{"compound": "TiHfCd2O6", "space_group": "R3, #146", "system": "uniaxially strained by +1.5% along [0001]", "method": "r2SCAN", "energy relative to the unstrained cell [meV/atom]": 1.227, "uniaxial stress, positive in tension [GPa]": 2.339}
{"compound": "AuPtCa2", "space_group": "Amm2, #38", "system": "uniaxially strained by +2.4% along [100]", "method": "optB88-vdW", "remark": "doubtful", "energy relative to the unstrained cell [meV/atom]": 2.325}
{"compound": "CuNi6Ge", "space_group": "P-6m2, #187", "system": "+3% strain along the [1-100] axis, no transverse cell relaxation", "method": "MACE-MPA-0 (machine-learned potential)", "energy relative to the unstrained cell [meV/atom]": 7.798, "uniaxial stress, positive in tension [GPa]": 7.190}
{"compound": "LiYbAg2Sb2", "space_group": "P-3m1", "system": "+3% biaxial strain in the (0001) plane", "method": "r2SCAN", "remark": "doubtful", "energy relative to the unstrained cell [meV/atom]": 13.68}
{"compound": "VB3", "space_group": "R-3m, #166", "system": "uniaxially strained by -0.8% along [1-100]", "method": "PET-MAD-S 1.6 (machine-learned potential)", "energy relative to the unstrained cell [meV/atom]": 0.799, "uniaxial stress, positive in tension [GPa]": -4.117}
{"compound": "AlGa4As3Sb2", "space_group": "Imm2, #44", "system": "(100) biaxial strain, ε∥ = +1.5%, ε⊥ = 0", "method": "PBEsol", "energy relative to the unstrained cell [meV/atom]": 4.771, "mean in-plane stress, positive in tension [GPa]": 2.071}
{"compound": "CuBaO2", "space_group": "Cmmm, #65", "system": "+1.6% strain along the [010] axis, no transverse cell relaxation", "method": "PET-MAD-S 1.6 (machine-learned potential)", "energy relative to the unstrained cell [meV/atom]": 2.892, "uniaxial stress, positive in tension [GPa]": 3.725}
{"compound": "Hg2Cd2MgSe5", "space_group": "I-4m2, #119", "system": "biaxially strained by +1.6% in the (001) plane", "method": "r2SCAN", "energy relative to the unstrained cell [meV/atom]": 1.698, "mean in-plane stress, positive in tension [GPa]": 0.612}
{"compound": "PtNiO4", "space_group": "P-3m1, #164", "system": "uniaxially strained by -1% along [0001]", "method": "rVV10", "energy relative to the unstrained cell [meV/atom]": 0.173, "uniaxial stress, positive in tension [GPa]": -0.493}
{"compound": "W2C", "space_group": "P-31m, #162", "system": "biaxially strained by +1% in the (11-20) plane", "method": "MACE-MPA-0 (machine-learned potential)", "energy relative to the unstrained cell [meV/atom]": 4.075, "mean in-plane stress, positive in tension [GPa]": 5.050}
{"compound": "MnFe2Co2", "space_group": "Fmm2", "system": "+2.25% shear strain between [010] and [001]", "method": "MEAM (force field)", "energy relative to the unstrained cell [meV/atom]": 0.391, "shear stress [GPa]": 0.481}
{"compound": "ordered Hf0.2Ti0.8N", "space_group": "Immm, #71", "system": "uniaxially strained by +0.5% along [010]", "method": "GFN1-xTB (tight binding)", "energy relative to the unstrained cell [meV/atom]": 0.365, "uniaxial stress, positive in tension [GPa]": 1.505}
{"compound": "Ca3GeO", "space_group": "Imma, #74", "system": "uniaxially strained by +1% along [100]", "method": "r2SCAN+D3(BJ)-ATM", "energy relative to the unstrained cell [meV/atom]": 0.822, "uniaxial stress, positive in tension [GPa]": 1.274}
{"compound": "Ni5Ir", "space_group": "P-62m, #189", "system": "biaxially strained by -0.75% in the (0001) plane", "method": "PBEsol", "energy relative to the unstrained cell [meV/atom]": 1.760, "mean in-plane stress, positive in tension [GPa]": -3.500}
{"compound": "Ti4CrN4", "space_group": "I4/m", "system": "+1.2% biaxial strain in the (001) plane", "method": "HSE06", "remark": "doubtful", "energy relative to the unstrained cell [meV/atom]": 3.774, "mean in-plane stress, positive in tension [GPa]": 4.998}
{"compound": "Ti2GeN", "space_group": "P6_3/mmc, #194", "system": "under +4.5% shear between [0001] and [1-100]", "method": "SevenNet-l3i5 (machine-learned potential)", "energy relative to the unstrained cell [meV/atom]": 5.298, "shear stress [GPa]": 2.909}
{"compound": "matlockite-type GdOCl", "system": "+3% strain along the [001] axis, no transverse cell relaxation", "method": "SevenNet-0 (machine-learned potential)", "energy relative to the unstrained cell [meV/atom]": 2.147, "uniaxial stress, positive in tension [GPa]": 1.014}
{"compound": "Sn2GePb", "space_group": "P-6m2, #187", "system": "(10-10) biaxial strain, ε∥ = +1.6%, ε⊥ = 0", "method": "SevenNet-0 (machine-learned potential)", "energy relative to the unstrained cell [meV/atom]": 3.727, "mean in-plane stress, positive in tension [GPa]": 1.000}
{"compound": "NiPdPt2Co2", "space_group": "P4mm, #99", "system": "(001) biaxial strain, ε∥ = +1.5%, ε⊥ = 0", "method": "PBEsol", "remark": "doubtful", "energy relative to the unstrained cell [meV/atom]": 9.372}
{"compound": "Ga3In3PAs5", "space_group": "R3, #146", "system": "uniaxially strained by +1% along [0001]", "method": "r2SCAN", "energy relative to the unstrained cell [meV/atom]": 0.850, "uniaxial stress, positive in tension [GPa]": 1.208}
{"compound": "MgPdAu6", "space_group": "I4/mmm", "system": "-1.6% biaxial strain in the (001) plane", "method": "PET-OMat-S (machine-learned potential)", "energy relative to the unstrained cell [meV/atom]": 2.681, "mean in-plane stress, positive in tension [GPa]": -1.622}
{"compound": "PtZrSi", "space_group": "Pnma, #62", "system": "uniaxially strained by +1% along [001]", "method": "r2SCAN", "energy relative to the unstrained cell [meV/atom]": 1.493, "uniaxial stress, positive in tension [GPa]": 2.857}
{"compound": "Sn2Zn2SrBa", "space_group": "P-3m1, #164", "system": "biaxially strained by -1.6% in the (0001) plane", "method": "MACE-MPA-0 (machine-learned potential)", "energy relative to the unstrained cell [meV/atom]": 3.713, "mean in-plane stress, positive in tension [GPa]": -1.321}
{"compound": "Al8SiCN4S2", "space_group": "Amm2, #38", "system": "-4.5% strain along the [100] axis, no transverse cell relaxation", "method": "r2SCAN", "remark": "doubtful", "energy relative to the unstrained cell [meV/atom]": 22.64}
{"compound": "α-B", "space_group": "R-3m", "system": "-0.8% uniaxial strain along [11-20]", "method": "MACE-MPA-0 (machine-learned potential)", "energy relative to the unstrained cell [meV/atom]": 0.379, "uniaxial stress, positive in tension [GPa]": -2.131}
{"compound": "Bi2Sn2Ca", "space_group": "R-3m, #166", "system": "(10-10) biaxial strain, ε∥ = -3%, ε⊥ = 0", "method": "PET-OMAD-S (machine-learned potential)", "energy relative to the unstrained cell [meV/atom]": 16.39, "mean in-plane stress, positive in tension [GPa]": -3.001}
{"compound": "Ni6CoMn", "space_group": "Pmm2, #25", "system": "uniaxially strained by +0.75% along [001]", "method": "MEAM (force field)", "energy relative to the unstrained cell [meV/atom]": 0.456, "uniaxial stress, positive in tension [GPa]": 1.732}
{"compound": "RhAgCu5Al", "space_group": "Pmm2", "system": "+3.38% shear strain between [010] and [001]", "method": "SevenNet-l3i5 (machine-learned potential)", "energy relative to the unstrained cell [meV/atom]": 2.014, "shear stress [GPa]": 1.439}
{"compound": "Ga4CuPd3La2", "space_group": "P-4m2, #115", "system": "uniaxially strained by -2.4% along [100]", "method": "PBEsol", "remark": "doubtful", "energy relative to the unstrained cell [meV/atom]": 3.025}
{"compound": "TiCsSe2", "space_group": "C2/c, #15", "system": "biaxially strained by -3% in the (100) plane", "method": "PET-OMat-S (machine-learned potential)", "energy relative to the unstrained cell [meV/atom]": 6.422, "mean in-plane stress, positive in tension [GPa]": -0.933}
{"compound": "ordered In0.25Al0.75P", "space_group": "Amm2, #38", "system": "biaxially strained by -2% in the (100) plane", "method": "MACE-MPA-0 (machine-learned potential)", "energy relative to the unstrained cell [meV/atom]": 9.617, "mean in-plane stress, positive in tension [GPa]": -3.484}
{"compound": "rock-salt RbF", "space_group": "Fm-3m, #225", "system": "+2% strain along the [110] axis, no transverse cell relaxation", "method": "PBEsol", "energy relative to the unstrained cell [meV/atom]": 1.259, "uniaxial stress, positive in tension [GPa]": 0.883}